Simulation summary

tetragonal Ca$_{2}$Sn$_{2}$SeS$_{3}$ (space group I4/mmm, tetragonal) was studied in WC, where its ΔH$_{mix}$ relative to CaSnS$_{2}$ (P4/mmm) and CaSnSe$_{2}$ (P4/mmm) equals 4.079 meV atom⁻¹.